Ba<sub>2</sub>AgO [P2<sub>1</sub>/c] | r²SCAN+rVV10 | Ba 5d partial density of states at the Fermi level per eV per Ba atom: 0.70 | Ag 4d partial density of states at the Fermi level per eV per Ag atom: 0.023 | O 2p partial density of states at the Fermi level per eV per O atom: 0.054
EuCu<sub>4</sub>Al<sub>8</sub> [I4/mmm] | r²SCAN | Eu 5d partial density of states at the Fermi level per eV per Eu atom: 0.35 | Eu 4f partial density of states at the Fermi level per eV per Eu atom: 0.41 | Cu 3d partial density of states at the Fermi level per eV per Cu atom: 0.052 | Al 3p partial density of states at the Fermi level per eV per Al atom: 0.15
Y<sub>2</sub>Pd<sub>3</sub>CuSi<sub>4</sub> [P-4m2] | r²SCAN | Y 4d partial density of states at the Fermi level per eV per Y atom: 0.51 | Pd 4d partial density of states at the Fermi level per eV per Pd atom: 0.16 | Cu 3d partial density of states at the Fermi level per eV per Cu atom: 0.12 | Si 3p partial density of states at the Fermi level per eV per Si atom: 0.29
Ba2Pd5Ga4 [Fmmm] | r²SCAN | Ba 5d partial density of states at the Fermi level per eV per Ba atom: 0.43 | Pd 4d partial density of states at the Fermi level per eV per Pd atom: 0.32 | Ga 4s partial density of states at the Fermi level per eV per Ga atom: 0.068 | Ga 4p partial density of states at the Fermi level per eV per Ga atom: 0.60
Co<sub>7</sub>Pd [P-6m2] | r²SCAN | Co 3d partial density of states at the Fermi level per eV per Co atom: 0.81 | Pd 4d partial density of states at the Fermi level per eV per Pd atom: 0.23
FeRhAs<sub>6</sub> [C2/m] | r²SCAN | Fe 3d partial density of states at the Fermi level per eV per Fe atom: 0.16 | Rh 4d partial density of states at the Fermi level per eV per Rh atom: 0.020 | As 4s partial density of states at the Fermi level per eV per As atom: 0.004 | As 4p partial density of states at the Fermi level per eV per As atom: 0.029
TaIr4Al3 [P4/mmm] | r²SCAN | Ta 5d partial density of states at the Fermi level per eV per Ta atom: 0.64 | Ir 5d partial density of states at the Fermi level per eV per Ir atom: 0.17 | Al 3p partial density of states at the Fermi level per eV per Al atom: 0.061
Rh2Se3 [Pbcn] | r²SCAN | Rh 4d partial density of states at the Fermi level per eV per Rh atom: 0.077 | Se 4p partial density of states at the Fermi level per eV per Se atom: 0.045